DFT results

| formula | symmetry | functional | bulk modulus B [GPa] |
|---|---|---|---|
| Mg3PBr3 | #221 | DFT (LDA) | 53 |
| TiNbW2N4 | Amm2 | PET-OMAD-S (machine-learned potential) | 321 |